Crystal, Case, Method, Remark, Result
O segregated at the Σ9 (114)[1-10] symmetric tilt grain boundary in bcc Mo, one impurity atom per 0.84 nm², r2SCAN, only its sign was checked against measurements, "Rice-Wang change in work of separation per solute atom, solute left in its as-cleaved position (negative if embrittling) -1.31 eV; ΔW_sep (solute at its as-cleaved surface site) -0.25 J m-2"
Cu substituting for Sc at the coincidence interface of Al3Sc(111) with Ti-terminated TiN(111), "one solute atom per 0.87 nm², matched at 1:4 surface cells, rotated by 0°, TiN strained by -3.4% and -3.4%", PBEsol, "the same calculation in r2SCAN missed its lab check; an idealized interface, with no sites tried inside the TiN; the conductor would break within itself first", "Rice-Wang change in cleavage work per impurity atom (negative when embrittling), impurity left on the TiN side of the cleaved interface 1.47 eV"
P segregated at the Σ5 (210)[001] symmetric tilt grain boundary in fcc Cu, one impurity atom per 0.86 nm², PBEsol, only its sign in r2SCAN was checked against measurements, "free-surface minus interface segregation energy per solute atom (Rice-Wang, negative = embrittling), with the most stable site on either fracture surface -0.57 eV"
H at the Σ9 (114)[1-10] symmetric tilt grain boundary in fcc Rh, one solute atom per 1.23 nm², r2SCAN, only its sign was checked against measurements; the host has moments that may be an artifact; the fracture surfaces are metastable, "free-surface minus interface segregation energy per solute atom (Rice-Wang, negative = embrittling), with the most stable site on either fracture surface -0.73 eV; Δ(2γ_int), solute at its most stable site on either fracture surface -0.10 J m-2"
P-doped (10-12)[1-210] symmetric tilt GB in hcp Ru, one impurity atom per 0.69 nm², PBEsol, only its sign in r2SCAN was checked against measurements, "free-surface minus interface segregation energy per solute atom (Rice-Wang, negative = embrittling), with the most stable site on either fracture surface -1.58 eV"
Ru-substituting Co at the [001] symmetric tilt Σ5 (310) grain boundary in CsCl-type RuAl, one impurity atom per 0.84 nm², r2SCAN, not checked against measurements; the host has moments that may be an artifact, "free-surface minus interface segregation energy per solute atom (Rice-Wang, negative = embrittling), with the most stable site on either fracture surface -0.61 eV; Δ(2γ_int), solute at its most stable site on either fracture surface -0.12 J m-2; ΔE_seg,surf vs substitutional site in bulk RuAl, most stable site on either fracture surface, negative if bound -0.75 eV"
F interstitial at the (110) twin boundary in MnP-type NiSi, one impurity atom per 0.68 nm², PBEsol, not checked against measurements; the fracture surfaces are metastable, "Rice-Wang change in work of separation per solute atom, solute left in its as-cleaved position (negative if embrittling) -3.62 eV"
Si substitution for Cu at the (112)[1-10] symmetric tilt GB in CuAl2 (θ phase), one impurity atom per 0.83 nm², RPBE, not checked against measurements; the fracture surfaces are metastable, "free-surface minus interface segregation energy per solute atom (Rice-Wang, negative = embrittling), with the most stable site on either fracture surface -0.63 eV"
interstitial O at the metastable form of the coincidence interface of Si-terminated NiSi2(111) with N-terminated TiN(111), "solute coverage 1 atom per 0.88 nm², 7:12 coincidence cell, 10.9° rotation, TiN strained -2.8% and -2.8%", RPBE, "the same calculation in r2SCAN missed its lab check; an idealized interface, with no sites tried inside the TiN; the clean interface may be only metastable; a lower, rearranged form isn't counted; the fracture surfaces are metastable; a lower, rearranged form on a fracture surface isn't counted; the conductor would break within itself first", "Rice-Wang change in cleavage work per impurity atom (negative when embrittling), impurity left on the TiN side of the cleaved interface 1.39 eV"
phosphorus at the coincidence-lattice interface of rhodium (111) with the (0001) face of β-phase Si3N4, "solute coverage 1 atom per 1.56 nm², 25:3 coincidence cell, 30° rotation, Si3N4 strained 2% and 2%", r2SCAN, "this method missed its lab check; an idealized interface, with no sites tried inside the Si3N4; the host has moments that may be an artifact; may not be fully relaxed; includes a transfer of charge that parted faces wouldn't have", "Rice-Wang change in cleavage work per impurity atom (negative when embrittling), impurity left on the Si3N4 side of the cleaved interface 2.01 eV; segregation-induced change in W_sep per unit area (solute staying on the Si3N4 fracture surface) 0.21 J m-2"
"WSi2 (C11b), (112)[1-10] symmetric tilt GB, P on Si site", one impurity atom per 0.82 nm², RPBE, not checked against measurements, "free-surface minus interface segregation energy per solute atom (Rice-Wang, negative = embrittling), with the most stable site on either fracture surface -0.43 eV"
interstitial B at the Σ3 (112)[1-10] symmetric tilt grain boundary in L12 Al3Sc, one impurity atom per 1.64 nm², r2SCAN, not checked against measurements; the host has moments that may be an artifact; the cut leaves faces that lie above the crystal's plain ones, "free-surface minus interface segregation energy per solute atom (Rice-Wang, negative = embrittling), with the most stable site on either fracture surface -0.47 eV; Δ(2γ_int), solute at its most stable site on either fracture surface -0.05 J m-2; surface segregation energy from an interstitial site in bulk Al3Sc, solute at its most stable site on either fracture surface (negative if bound) -1.68 eV"
Cl segregated to the coincidence interface between Cu(001) and TiN(001), "solute coverage 1 atom per 0.83 nm², 13:9 coincidence cell, 33.7° rotation, TiN strained 1.5% and 1.5%", RPBE, "the same calculation in r2SCAN missed its lab check; an idealized interface, with no sites tried inside the TiN; a lower, rearranged form on a fracture surface isn't counted; a lower, rearranged form isn't counted", "Rice-Wang change in cleavage work per impurity atom (negative when embrittling), impurity left on the TiN side of the cleaved interface -2.27 eV"
H at the coincidence interface of Cu(111) with Ti(0001), "one solute atom per 0.66 nm², matched at 4:3 surface cells, rotated by 30°, Ti strained by -0.6% and -0.6%", RPBE, "the same calculation in r2SCAN missed its lab check; an idealized interface, with no sites tried inside the Ti; the conductor would break within itself first", "ΔW_sep per solute atom (Rice-Wang), solute on the Ti fracture surface, negative for embrittlement -0.66 eV"
W at the Ru(0001)/bcc Ta(110) coincidence interface, "solute coverage 1 atom per 0.76 nm², 6:5 coincidence cell, 19.5° rotation, Ta strained 0.2% and -1.8%", r2SCAN, "this method missed its lab check; an idealized interface, with no sites tried inside the Ta; the conductor would break within itself first", "ΔW_sep per solute atom (Rice-Wang), solute on the Ta fracture surface, negative for embrittlement 2.19 eV; change in the Griffith work of interfacial separation due to the solute (solute on the Ta fracture surface) 0.46 J m-2"
zinc at the coincidence interface joining Ru(0001) to β-Si3N4(0001), "solute coverage 1 atom per 1.58 nm², 25:3 coincidence cell, 30° rotation, Si3N4 strained 2.6% and 2.6%", PBEsol, "the same calculation in r2SCAN missed its lab check; an idealized interface, with no sites tried inside the Si3N4; includes a transfer of charge that parted faces wouldn't have", "Rice-Wang change in cleavage work per impurity atom (negative when embrittling), impurity left on the Si3N4 side of the cleaved interface 0.50 eV"
O at the Mo(110)/bcc Ta(110) coincidence interface, "solute coverage 1 atom per 0.63 nm², 9:8 coincidence cell, 19.5° rotation, Ta strained 1.1% and 1.1%", r2SCAN, "this method missed its lab check; an idealized interface, with no sites tried inside the Ta; an atom of the conductor has entered the other material", "ΔW_sep per solute atom (Rice-Wang), solute on the Ta fracture surface, negative for embrittlement -2.55 eV; change in the Griffith work of interfacial separation due to the solute (solute on the Ta fracture surface) -0.65 J m-2"